Calculated properties

A surface Al atom (bonded to 3 N, and to O of the adsorbate; level with the adsorbate-free surface's top heavy atom; Al-N 1.78 to 1.90 Å, Al-adsorbate O 1.87 Å; one of 2 alike) beside reacted dicobalt hexacarbonyl tert-butylacetylene (rearranged) on bare AlN (10-10) substrate (surface coverage 0.59 nm⁻²) was studied in PBEsol ΔSCF on r2SCAN+rVV10 geometries (remark: its lab check passed, but had no case like this; its calibration, in a metal, may not carry over; other products may be lower), where its binding energy Eb of the aluminum 2p3/2 level with respect to the vacuum level of the surface without adsorbates (calibrated to one measured line) equals 77.76 eV.
Within r2SCAN+rVV10, the etch step (*Ge)2(*GeF)GeF + NH3(g) → (*Ge)2(*GeF)Ge(NH2) + HF(g) (NH3 replacing F) on (100) germanium with a 2×1 dimer reconstruction and every dimer atom singly F-terminated (periodic slab with a lateral area of 1.28 nm²) is found to have a change in perpendicular dipole moment per cell from the starting surface to the end of the step (positive towards the vacuum, any evolved gas removed) of 0.39 e Å.
Al(C2H5)2(EtCp) adsorbed on Al/Ru-terminated RuAl(110) was studied in optB88-vdW//rev-vdW-DF2 (remark: the same calculation in rev-vdW-DF2 missed its lab check; an adsorbate's ring lies on the surface, and has nearly left its metal), where its adsorption energy E_ads (negative = bound) equals -3.07 eV and its E_form (ref. Al(s), CH4(g), H2(g)) equals 6.43 eV.
An ordered monolayer of the sulfonic acid C8H18O3S (R-SO3H → RSO3* + ½ H2, R = octyl) on pristine Ir(111) was studied in r2SCAN+rVV10 on rev-vdW-DF2 geometries (remark: this kind of calculation missed its lab check), where its packing density with the lowest energy per molecule among 3.93, 4.49 and 5.24 equals 4.49 molecules/nm².
An O atom (bonded to 1 Ga and 2 Zn; 3.01 Å from the defect) at interstitial H (charge -1; as H on metal; nearest metals Zn at 1.7 Å, Ga at 1.8 Å, Zn at 2.2 Å, Zn at 3.0 Å and Zn at 3.1 Å) in non-crystalline Ga-Zn oxide of metal composition Ga:Zn = 1:5 was studied in HSE06 on r2SCAN geometries (remark: such values missed their lab check; a learned potential made the glass; usually not the lowest form at this charge; the sign means little, as η is near 1), where its C_Q (e²qQ/h) of ¹⁷O equals 3.22 MHz.
A substitutional bismuth impurity at the tellurium site (Bi_{Te}) in zinc blende cadmium telluride (at the chemical-potential limit giving the lowest formation energy, Δμ(Bi) = 0 eV, Δμ(Te) = -1.03 eV (elemental references)) was studied in r2SCAN+rVV10 with HSE06 band edges (remark: not checked against measurements), where its energy of formation for net charge +1 with the electron chemical potential at the VBM equals 0.94 eV, its energy of formation for net charge -1 with the electron chemical potential at the VBM equals 1.80 eV and its formation energy ΔEf with the Fermi level at the center of the bandgap equals 1.01 eV.
A substitutional gallium impurity at the silicon site adjacent to a substitutional germanium impurity at the silicon site (Ga_{Si}–Ge_{Si}) in alpha-quartz silica (space group P3221, trigonal) (charge +1, spin 1, about C1 symmetry, nucleus: Ga with 4 O at 1.73 to 1.95 Å, part of the defect, 1.95 Å from the atom with the most spin) was studied in PBEsol on HSE06 geometries (remark: not a gapped ground state in this method), where its ⁶⁹Ga quadrupolar coupling constant CQ equals -46.4 MHz and its spin-up minus spin-down electron count in the atom's Voronoi cell equals -0.010 electrons.
Within DFT (r2SCAN), antisite phosphorus on the indium sublattice adjacent to a substitutional sulfur impurity at the phosphorus site (P_{In}–S_{P}) in zinc blende indium phosphide (charge +1, C3v symmetry, local vibrational mode: the 6th highest of 6 found about its light atoms, 2-fold degenerate, in a phonon gap) (remark: its lab check passed, but had no case like this; further local modes may be missing) is found to have a vibrational frequency in the harmonic approximation of 185 cm⁻¹.